| crystal | symmetry | system | theory | remark | result |
|---|---|---|---|---|---|
| SrCd2As2 | P-3m1 | -1.2% biaxial strain in the (0001) plane | PBEsol | - | V/N 24.7 Å³ per atom |
| orthorhombic HgZn₂CdSe₂Te₂ | Cmm2 | +4.5% shear deformation between [010] and [100] | PBEsol+D3(BJ) | doubtful: the gap is so narrow that the bands may be crossed or inverted | computed lowest direct band-gap energy E_dir 0.078 eV |